First-principles data

MnCrNa2O4 (space group C2/c, No. 15) by PBE+U → lattice constant a 8.645 Å, lattice constant b 8.702 Å, lattice constant c 6.231 Å, β of the conventional cell 132.4 °
ordered Sn0.5Si0.5O2 (space group Pc, No. 7), under uniaxial strain of +2% in the [010] direction by PBEsol → lattice constant a 5.224 Å, lattice constant b 5.431 Å, lattice constant c 9.059 Å, density 3.332 g/cm³, mean distance to the nearest neighbour 1.686 Å, shortest distance from Sn to its first shell of neighbours 1.940 Å
AlGa3N3As (space group P3m1, No. 156) by PBEsol → lattice constant a 3.329 Å, lattice constant c 22.66 Å, density 5.390 g/cm³, mean distance to the nearest neighbour 1.993 Å
In3GaO6 (space group R3) by PBEsol → lattice constant a 5.387 Å, lattice constant c 14.22 Å, density 7.113 g/cm³, mean distance to the nearest neighbour 2.048 Å, shortest distance from In to its first shell of neighbours 2.108 Å, longest distance from In to its first shell of neighbours 2.276 Å
Co9NdGe2 (space group I41/amd, No. 141) by PBE → lattice constant a 9.835 Å, lattice constant c 6.411 Å
CdNiO4 (space group Amm2, No. 38) by rev-vdW-DF2 → lattice constant a 3.699 Å, lattice constant b 3.035 Å, lattice constant c 11.46 Å, density 6.069 g/cm³, mean distance to the nearest neighbour 1.960 Å
Ni3CoGe2Si2 (space group P4mm, No. 99), under uniaxial strain of -0.8% in the [001] direction by PBEsol → lattice constant a 4.499 Å, lattice constant c 4.723 Å, density 7.582 g/cm³, mean distance to the nearest neighbour 2.335 Å, shortest distance from Ni to its first shell of neighbours 2.292 Å, longest distance from Ni to its first shell of neighbours 2.713 Å
Ti8CN3 (space group P2/m, No. 10), P = 9 GPa by r2SCAN → lattice constant a 4.900 Å, lattice constant b 3.018 Å, lattice constant c 9.771 Å, density 5.022 g/cm³, mean distance to the nearest neighbour 2.048 Å, shortest distance from Ti to its first shell of neighbours 2.043 Å
ordered CdS0.5Se0.25Te0.25 (space group R3m, No. 160), +1% (0001) biaxial strain by PBEsol → lattice constant a 4.324 Å, lattice constant c 41.75 Å, density 5.310 g/cm³, mean distance to the nearest neighbour 2.584 Å, shortest distance from Cd to its first shell of neighbours 2.516 Å, longest distance from Cd to its first shell of neighbours 2.809 Å
AlCuAsCl (space group R3m, No. 160), +1.2% (0001) biaxial strain by PBEsol → lattice constant a 4.001 Å, lattice constant c 18.71 Å, density 3.858 g/cm³, mean distance to the nearest neighbour 2.326 Å, shortest distance from Al to its first shell of neighbours 2.347 Å, longest distance from Al to its first shell of neighbours 2.413 Å
AlCo (space group R-3m, No. 166) by PBEsol → lattice constant a 2.682 Å, lattice constant c 11.51 Å, density 5.967 g/cm³, mean distance to the nearest neighbour 2.466 Å; vs observed: Co0.4989Al0.4989 (alloy, B2, Pm-3m): density 6000 kg/m³, or 6 g/cm³ (polycrystal)
ZrTi2MoN4 (space group R3m) by PBEsol → lattice constant a 3.049 Å, lattice constant c 29.95 Å, density 7.001 g/cm³, mean distance to the nearest neighbour 2.137 Å, shortest distance from N to its first shell of neighbours 2.102 Å, longest distance from N to its first shell of neighbours 2.235 Å
BaSrHf2O6 (space group P4/mmm), +1% biaxial strain in the (110) plane by PBEsol → lattice constant a 4.132 Å, lattice constant c 8.332 Å, density 7.915 g/cm³, mean distance to the nearest neighbour 2.233 Å, shortest distance from Hf to its first shell of neighbours 2.054 Å, longest distance from Hf to its first shell of neighbours 2.112 Å
LuYO3 (space group R3c, No. 161), under uniaxial strain of -1.5% in the [11-20] direction by PBEsol → lattice constant a 5.688 Å, lattice constant c 14.89 Å, density 7.526 g/cm³, mean distance to the nearest neighbour 2.175 Å, shortest distance from Lu to its first shell of neighbours 2.160 Å, longest distance from Lu to its first shell of neighbours 2.298 Å
Nb2CN (space group P4/nmm, No. 129), under uniaxial strain of +4.5% in the [001] direction by PBE → lattice constant a 3.121 Å, lattice constant c 9.354 Å, density 7.724 g/cm³, mean distance to the nearest neighbour 2.209 Å, shortest distance from N to its first shell of neighbours 2.212 Å, longest distance from N to its first shell of neighbours 2.483 Å
Ba2ScTaO6 (space group P4/mmm), -2.4% biaxial strain in the (001) plane by PBE → lattice constant a 4.032 Å, lattice constant c 8.534 Å, density 7.142 g/cm³, mean distance to the nearest neighbour 2.163 Å, shortest distance from Sc to its first shell of neighbours 2.016 Å, longest distance from Sc to its first shell of neighbours 2.284 Å